Computed values

| Formula | Space group | System | Method | Remark | Result |
|---|---|---|---|---|---|
| beta-Si3N4 | #176 | Ir_i, charge +3, atom: Si with 4 N at 1.69 to 1.80 Å, 2.8 Å from the defect | PBEsol ΔSCF on r2SCAN geometries | such values missed their lab check; the frozen core may make Si's shifts 10 to 20% too large | Si 2p core-level shift (CLS) referenced to the ideal bulk crystal 1.75 eV |
| SiC | #186 | recoiling Si atom, 4H polytype, PKA on one of the polytype's inequivalent sites, bonded to 4 C, 192-atom supercell at 0 K, recoil about 3° from [11-20] and 37° from a bond to a neighbour, impact parameter 0.2 Å with the Si atom 3.1 Å ahead, single trajectory at 56.3 eV recoil energy | PBEsol on r2SCAN geometries | not checked against measurements | stored defect energy after relaxation 10.78 eV |
| ferroelectric orthorhombic HfO2 | - | H_i–Sc_Hf, q = -1, S = 1/2, approximately C1 symmetry | r2SCAN on HSE06 geometries | this charge is never the stable one; the electron may be partly the host's own | spin population summed over all H atoms 0.25 electrons; spin population summed over all Hf atoms 0.42 electrons; spin population summed over all O atoms 0.33 electrons; spin population summed over all Sc atoms 0.01 electrons |
| Zr diffusing along the Ir(111)/TiN(111) CSL interface (Ti termination) | - | 16:13 coincidence cell, rotation angle 13.9°, TiN strained by 0.8% and 0.8% | RPBE | the same calculation in r2SCAN missed its lab check; an idealized interface; metastable, as the host can rebuild around the defect | sum of migration energy along [-101] and any defect formation energy 3.32 eV; sum of migration energy along [1-21] and any defect formation energy 3.32 eV; minimum activation energy over directions, referenced to bulk diffusion -0.53 eV; minimum Q_gb plus segregation energy, relative to lattice diffusion -0.53 eV |
| wurtzite GaN | - | Ga_i–P_N, global-minimum configuration found for each charge state | DD-r2SCAN | not checked against measurements | relaxation volume for q = +3, E_F at the VBM 28.1 Å^3; relaxation volume in charge state +3 with the Fermi level at the conduction band minimum 46.2 Å^3; linear strain dependence of the formation energy under in-plane biaxial tension on (001), defect charge +3, Fermi level pinned at the valence band edge -627 meV/%; minimum ∂E_form/∂ε over orientations, uniaxial tension along [100] with lateral relaxation, charge state +3, Fermi level at E_v -223 meV/%; maximum strain derivative of the defect formation energy over orientations, uniaxial tension along [100], charge state +3, Fermi level at the VBM -205 meV/% |
| amorphous In-Zn oxide (In:Zn = 1:2) | - | O atom (bonded to 1 In and 3 Zn; 3.18 Å from the defect) at interstitial H (charge +1; as a hydroxyl; nearest metals Zn at 2.3 Å, Zn at 2.5 Å, In at 2.7 Å, In at 2.7 Å and In at 2.7 Å) | r2SCAN | such values missed their lab check; a learned potential made the glass | C_Q(¹⁷O) -0.96 MHz; asymmetry parameter η of the electric field gradient tensor 0.67 |
| the reaction N2H4* → 2 NH2* on Mo(110) precovered with 1.7 C6H6 per nm² | - | 1.75 nm² cell | r2SCAN+rVV10//rev-vdW-DF2 | the same calculation in rev-vdW-DF2 missed its lab check on clean surfaces' barriers | transition-state energy relative to the adsorbed reactant 0.29 eV; activation barrier for the back reaction starting from separately adsorbed products 3.33 eV |
| the gas-phase dissociative electron attachment e⁻ + Sn(OH)(iPr-amd) → Sn(iPr-amd) + OH⁻ | - | iPr-amd: N,N'-diisopropylacetamidinato | PBE0-D3(BJ)//ωB97X-D3(BJ) | not checked against measurements | thermochemical onset at 0 K 2.20 eV |
| gaseous BiCl3 | - | name: bismuth trichloride | binary-encounter-Bethe (BEB) theory on G0W0 levels//ωB97X-D3(BJ) | not checked against measurements | total electron-impact ionization cross section Q_ion(12 eV) 0.251 Å²; total electron-impact ionization cross section Q_ion(15 eV) 2.58 Å²; total electron-impact ionization cross section Q_ion(20 eV) 6.40 Å²; total electron-impact ionization cross section Q_ion(30 eV) 11.2 Å²; total electron-impact ionization cross section Q_ion(50 eV) 14.6 Å²; total electron-impact ionization cross section Q_ion(70 eV) 14.9 Å² |
| monoclinic HfO2(001) between TaC(001) electrodes | - | O atom (bonded to 3 Hf at 2.11 to 2.25 Å and 1 Ta at 2.23 Å; 3.8 Å from the defect's centre; 2.2 Å into the monoclinic HfO2(001) from the electrode's outer plane) at an O vacancy (2.1 Å into the monoclinic HfO2(001) from the electrode's outer plane) in a stack | LAK ΔSCF on r2SCAN geometries | atoms' shifts narrowly missed their lab check; one small model of the interface; the stack has a lower, rebuilt form; atoms move off their sites; the shift's zero is unsure by a few tenths of an eV | ΔBE(O 1s) vs. the defect-free m-HfO2(001) mean at 3–5.5 Å from the metal -0.45 eV |
| Si(111), with one OH on each top Si atom | - | ordered monolayer of the silanetriol C10H7F17O3Si (O-H* + R-Si(OH)3 → O-Si(OH)2R* + H2O, R = 1H,1H,2H,2H-perfluorodecyl), 3.13 molecules/nm², 2 per cell | rev-vdW-DF2 | not checked against measurements; the silanes aren't cross-linked | per-molecule reaction energy ΔE_r (from the uncoated surface and gaseous reactant, ΔE_r < 0 favorable) -1.67 eV; energy change per unit area on reaction of the gas with the uncoated surface (negative if energy is released) -5.2 eV/nm² |
| zincblende GaAs | - | N_As–Ga_As, charge 0, spin 1, about Cs symmetry, nucleus: As with 4 Ga at 2.44 to 2.56 Å, 3.81 Å from the atom with the most spin, mean of 2 alike | HSE06 | the ground state is unsure | ⁷⁵As nuclear quadrupole coupling constant 17.6 MHz; η_Q 0.33; site spin magnetisation (Voronoi-cell integration) 0.036 electrons; s contribution to the site's PAW-sphere spin magnetisation 0.003 electrons; PAW-sphere p spin population of the atom 0.018 electrons |